Rh (space group Fm-3m), cleavage through a sheet of Al on Rh sites in the (111) plane, 4.0 Al per nm² or 1 per 4 primitive cells of the plane, neutral cell, cut between atomic planes 2.19 Å apart | r²SCAN+rVV10 on r²SCAN geometries (remark: not checked against measurements) | change in the rigid work of separation per Al atom (from the pure crystal's) -0.14 eV | peak traction (in rigid separation, estimated at r2SCAN's peak opening) 36.5 GPa | relative change in the peak traction (from the pure crystal's, estimated at r2SCAN's peak opening) -1.5 %
monoclinic (P21/c) HfO2 with Al on 12.5% of the cation sites and compensating vacancies on 3.12% of the O sites, with the dopants clustered on neighbouring sites, no external stress, supercell composition Hf₂₈Al₄O₆₂ | r2SCAN meta-GGA (remark: not checked against measurements) | shortest edge of the pseudocubic cell 5.088 Å | middle edge of the pseudocubic cell 5.118 Å | longest edge of the pseudocubic cell 5.271 Å
InN (space group P63mc), Ge on N's site at the I2 stacking fault on (0001), charge -1 | PBEsol on r²SCAN geometries (remark: not checked against measurements) | segregation energy (on the site nearest the fault plane, negative if bound, from the side of the polar fault on which the guest's energy is lower) -0.069 eV
Mo₃Si (space group #223), Oᵢ migration | r2SCAN meta-GGA (remark: not checked against measurements) | migration barrier for diffusion in three dimensions (without zero-point energy) 0.87 eV | migration barrier for diffusion in three dimensions (with zero-point energy) 0.84 eV
m-HfO₂, substitutional Si on the Hf site (Si_Hf), charge +1, spin 1/2, about C1 symmetry, nucleus: O with 1 Si at 1.79 Å and 2 Hf at 2.39 to 2.51 Å, 2.19 Å from the atom with the most spin | DD-PBE0 on HSE06 geometries | isotropic ¹⁷O hyperfine coupling a -57.4 MHz | axial ¹⁷O hyperfine coupling b (A∥ = a + 2b) -72.6 MHz | quadrupole coupling eQVzz/h of ¹⁷O 7.37 MHz | net spin on the atom (in its Voronoi cell) 0.448 electrons
alpha-GeTe (space group #160), substitutional La on the Ge site (La_Ge), under the most favourable growth conditions for the dopant, Δμ_La = -4.73 eV and Δμ_Ge = 0 eV relative to the elemental phases | r²SCAN+rVV10 with HSE06 band edges + a hydrogenic model with r²SCAN's band mass (remark: not checked against measurements) | formation energy with Fermi level at valence band top (charge 0) 2.01 eV
an interstitial O2 molecule in amorphous In-Ga-Zn oxide (In:Ga:Zn = 4:2:3), at a site beside a void where it rests at charge 0 as a triplet O2 molecule, with O bonded to Zn at 2.35 Å, and O bonded to Zn at 2.41 Å | DD-PBE0 (remark: a learned potential made the glass; not checked against measurements, and a related check on crystals missed; one site in one model) | transition level below conduction band (0/-2) 0.48 eV | transition level below conduction band (0/-1) 0.83 eV | transition level below conduction band (-1/-2) 0.12 eV
A-type La₂O₃, substitutional Zn on the La site (Zn_La), total magnetic moment 2 μB for q = +1 and 1 μB for q = 0 | HISS (remark: the same atoms are lower as another defect; such values missed their lab check) | vertical emission energy if radiative (electron capture at charge +1) 3.46 eV | vertical photoionization energy (electron release from charge 0) 5.81 eV
non-crystalline Si₃N₄ with 4.3 surface NH₂ and 4.3 surface NH per square nanometer, reaction [CHO2]* + MoO2Cl2 → Cl* + [CHO2]MoO2Cl at a full inhibitor layer of HCOOH (bound by HCOOH + NH2* → CHO2* + NH3; 4.3 per nm²), 1.16 nm² surface unit cell, gas-phase pressure of 10 Pa | transition-state theory on HSE06-D3(BJ)//r²SCAN+rVV10 (remark: not checked against measurements; from a constrained structure, not a true saddle; its edge-sharing tetrahedra may be unusually reactive; one patch of a glass that a learned potential made; the slab has a lower form; with estimated vibrations) | log10 of the net rate per site in s⁻¹, ignoring competing reactions (250 °C) 0.6 | log10 of the net rate per site in s⁻¹, ignoring competing reactions (400 °C) 1.4 | log10 of the net rate per site in s⁻¹, ignoring competing reactions (550 °C) 1.7
amorphous Ga-Zn-O with Ga:Zn = 1:2, O atom (bonded to 2 Ga and 1 Zn; 3.35 Å from the defect) at interstitial H (charge -1; as H on metal; nearest metals Zn at 1.7 Å, Zn at 1.7 Å, Zn at 2.6 Å, Ga at 2.6 Å and Zn at 3.4 Å) | LAK on r²SCAN geometries (remark: such values missed their lab check; a learned potential made the glass; usually not the lowest form at this charge) | quadrupole coupling C_Q of ¹⁷O 5.38 MHz
the gas-phase dissociative ionization e⁻ + AlBrI2 → AlBrI⁺ + I + 2 e⁻ | B2GP-PLYP-D3(BJ)//ωB97X-D3(BJ) (remark: not checked against measurements) | thermochemical threshold energy at 0 K 10.66 eV
gaseous GeF3I, name: trifluoroiodogermane | ωB97M-V without VV10//ωB97X-D3(BJ) (remark: not checked against measurements) | mean static electronic polarizability 8.99 Å³
dried amorphous SiO2, with strained, exposed Si and 1.4 free OH per nm², surface O atom (bonded to H and Si, and to Hf of the adsorbate; 0.2 Å above the adsorbate-free surface's top heavy atom) beside reacted HfF4 (split into F2Hf (on O) and 2 × F (on Si)), coverage 0.69 per nm² | r²SCAN on r²SCAN+rVV10 geometries (remark: one small patch, and a learned potential made the glass; the surface is metastable, as it has a lower form; other products may be lower) | Bader charge of O (ground state) -1.45 e | Bader charge of O (with the core hole, counting its charge) -0.86 e
dissociation step *CH₂C(O)CHCCH → *CH₂C(O)CHC + *CH on the (110) facet of Mo | rev-vdW-DF2 | C-C distance in the transition state (breaking bond) 2.08 Å | magnitude of the transition state's imaginary frequency (rigid slab) 389 cm-1 | net Bader charge on the adsorbate in the transition state -2.44 e | zero-point correction to the forward barrier -0.10 eV
SiCl2I2 adsorbed on Mo/Si-terminated tetragonal MoSi2(110) | detailed balance with unit sticking on RPBE//rev-vdW-DF2 (remark: the same calculation in rev-vdW-DF2 missed its lab check on binding energies) | log10 of the desorption rate constant in s⁻¹ (200 °C) 5.8 | log10 of the desorption rate constant in s⁻¹ (300 °C) 7.7 | log10 of the desorption rate constant in s⁻¹ (400 °C) 9.1
TaCl4 adsorbed on Si-terminated TaSi2(10-12) | detailed balance with unit sticking on RPBE//rev-vdW-DF2 (remark: the same calculation in rev-vdW-DF2 missed its lab check on binding energies; some starts fell apart, so it may be short-lived) | log10 of the desorption rate constant in s⁻¹ (200 °C) 9.3 | log10 of the desorption rate constant in s⁻¹ (300 °C) 10.8 | log10 of the desorption rate constant in s⁻¹ (400 °C) 11.9
reaction chain-C6* → 2 CCC* on Ni-terminated δ-Ni2Si(100) (axes b < a < c), chain-C6: a chain of bare carbon atoms | harmonic transition-state theory on rev-vdW-DF2 (remark: this method missed its lab check on barriers; the surface itself rearranges; a much lower path may exist) | log10 of the forward rate constant in s⁻¹ (200 °C) -8.2 | log10 of the forward rate constant in s⁻¹ (300 °C) -4.7 | log10 of the forward rate constant in s⁻¹ (400 °C) -2.2 | log10 of the backward rate constant in s⁻¹ (300 °C, per site at unit coverages) 6.6
gaseous H2SO4, name: sulfuric acid | CCSD(T)//ωB97X-D3(BJ) (remark: not checked against measurements) | adiabatic electron affinity (the anion is in loosely held pieces) 1.87 eV | anion vertical detachment energy (the anion is in loosely held pieces) 3.98 eV
Hf in place of one Ti atom in the top plane of the Ti(0001) surface | rev-vdW-DF2 (remark: this method missed its lab check on pure metals; magnetic, but relaxed without spin; reference state: magnetic, but relaxed without spin) | segregation energy (from the like site 4.5 Å deep, negative if this site is favored) -0.11 eV
Al(N(CH₃)₂)(C₂H₅)/Al₃Sc(111) (Al/Sc-terminated) | RPBE//rev-vdW-DF2 (remark: the same calculation in rev-vdW-DF2 missed its lab check) | formation energy (against Al(s), CH4(g), NH3(g) and H2(g)) 3.11 eV
reaction Ru(C2H5)Cp(CO)2* → Ru(C2H4)Cp(CO)2* + H* on Ru(0001) precovered with 5.0 O per nm², cell cross-section 1.59 nm^2 | rev-vdW-DF2 | C-H distance in the transition state (breaking bond) 1.60 Å | magnitude of the transition state's imaginary frequency (rigid slab) 956 cm-1 | net Bader charge on the adsorbate in the transition state -0.68 e | zero-point correction to the forward barrier -0.15 eV
otherwise H-saturated Si(001)(2×1), reaction SiHCl3(g) → SiCl3* + H* (dissociative adsorption) at the two atoms of one dimer (bare Ge and bare Ge), periodic surface cell, 2.36 nm² | transition-state theory on HSE06-D3(BJ)//r²SCAN+rVV10 (remark: r2SCAN+rVV10 missed its lab check on barriers) | log10 of the rate of crossing the barrier in s⁻¹ (from the gas at 1 Torr, per free site, 400 °C) 0.5 | log10 of the rate of crossing the barrier in s⁻¹ (from the gas at 1 Torr, per free site, 600 °C) 0.8 | log10 of the rate of crossing the barrier in s⁻¹ (from the gas at 1 Torr, per free site, 800 °C) 0.9 | log10 of the rate of crossing the barrier in s⁻¹ (from the gas at 1 Torr, per free site, 1000 °C) 1.1 | log10 of the rate constant of crossing the barrier in s⁻¹ (from the adsorbed state, 400 °C) 7.8 | log10 of the rate constant of crossing the barrier in s⁻¹ (from the adsorbed state, 600 °C) 8.7
initial complex of MoO₂Br₂ with Al(C₂H₅)₃ on the gas-phase ligand-exchange pathway to MoO₂(C₂H₅)Br + Al(C₂H₅)₂Br, S = 0 | ωB97M-V//ωB97X-D3(BJ) (remark: not checked against measurements) | enthalpy at 298 K relative to the separated reactants -50.2 kJ/mol
clean (110)-oriented NiAl surface, C atom (bonded to 2 H, C and Ga; C-C 1.52 Å, C-Ga 2.10 Å; one of 2 alike) of intact adsorbed GaEt3, surface coverage 1.08 nm⁻² | r²SCAN ΔSCF on r²SCAN+rVV10 geometries (remark: not checked against measurements; at best metastable, as a reacted form is lower) | core-level C 1s binding-energy shift (relative to C bonded to 2 H, C and Ga in gaseous GaEt3, after adding the adsorbate-free surface's work function) -1.37 eV | initial-state part of the C 1s shift (relative to C bonded to 2 H, C and Ga in gaseous GaEt3, after adding the adsorbate-free surface's work function) 1.20 eV | final-state (screening) part of the C 1s shift (relative to C bonded to 2 H, C and Ga in gaseous GaEt3, after adding the adsorbate-free surface's work function) -2.57 eV